r2SCAN+rVV10 gives monoclinic C8H10CdCl2N4 (Pc, #7) a modulus of elasticity in shear of 5.6 GPa, a modulus of elasticity of 14.9 GPa, a Poisson coefficient of 0.33, a density ρ of 2.05 g/cc, a bulk modulus of 13.0 GPa and an A^U of 3.4.
r²SCAN gives KLuP2O7 (P21/c) a modulus of elasticity in shear of 26.1 GPa, a modulus of elasticity of 63.5 GPa, a Poisson coefficient of 0.22, a density ρ of 3.85 g/cc, a bulk modulus of 35.3 GPa and an A^U of 2.3.
r²SCAN predicts that tetragonal InNiY2 (P4/mmm, #123) has a modulus of elasticity in shear of 33.3 GPa, a modulus of elasticity of 86.8 GPa, a Poisson coefficient of 0.30, a density ρ of 6.39 g/cc, a bulk modulus of 72.9 GPa and an A^U of 0.24.
r²SCAN gives tetragonal AuCu4La2Ge3 (P-4m2, #115) a modulus of elasticity in shear of 38.8 GPa, a modulus of elasticity of 103 GPa, a Poisson coefficient of 0.33, a density ρ of 8.54 g/cc, a bulk modulus of 103 GPa and an A^U of 0.36.
r2SCAN+rVV10 predicts that monoclinic BiKGeS4 (P21/c, #14) has a modulus of elasticity in shear of 15.3 GPa, a modulus of elasticity of 37.5 GPa, a Poisson coefficient of 0.22, a density ρ of 4.12 g/cc, a bulk modulus of 22.0 GPa and an A^U of 0.84. When BiKGeS4 (monoclinic) is measured, the density is 4.045 g/cm³ (calculated from X-ray cell).
r²SCAN predicts that orthorhombic NpSi (Cmcm, #63) has a modulus of elasticity in shear of 51.4 GPa, a modulus of elasticity of 125 GPa, a Poisson coefficient of 0.21, a density ρ of 9.80 g/cc, a bulk modulus of 71.8 GPa and an A^U of 0.57.
r2SCAN+rVV10 gives tetragonal La9CSb5O4 (P4/n, #85) a modulus of elasticity in shear of 32.1 GPa, a modulus of elasticity of 83.2 GPa, a Poisson coefficient of 0.29, a density ρ of 6.16 g/cc, a bulk modulus of 67.0 GPa and an A^U of 0.90.
r²SCAN gives SrPd2Al (P63/mmc) a modulus of elasticity in shear of 26.9 GPa, a modulus of elasticity of 70.5 GPa, a Poisson coefficient of 0.31, a density ρ of 6.18 g/cc, a bulk modulus of 58.6 GPa and an A^U of 0.40.
r²SCAN gives monoclinic HfNiON (P21/m, #11) a modulus of elasticity in shear of 66.3 GPa, a modulus of elasticity of 177 GPa, a Poisson coefficient of 0.34, a density ρ of 10.6 g/cc, a bulk modulus of 173 GPa and an A^U of 2.7.
r²SCAN predicts that Na4ZnU3N8 (R-3m) has a modulus of elasticity in shear of 20.8 GPa, a modulus of elasticity of 58.5 GPa, a Poisson coefficient of 0.40, a density ρ of 7.26 g/cc, a bulk modulus of 88.3 GPa and an A^U of 39.
r²SCAN gives cubic GaPdLi2 (F-43m, #216) a modulus of elasticity in shear of 30.2 GPa, a modulus of elasticity of 79.8 GPa, a Poisson coefficient of 0.32, a density ρ of 5.71 g/cc, a bulk modulus of 75.0 GPa and an A^U of 3.3.
r²SCAN gives tetragonal Y2La2Ge2O (I4/mmm, #139) a modulus of elasticity in shear of 45.5 GPa, a modulus of elasticity of 114 GPa, a Poisson coefficient of 0.25, a density ρ of 5.97 g/cc, a bulk modulus of 75.4 GPa and an A^U of 0.47.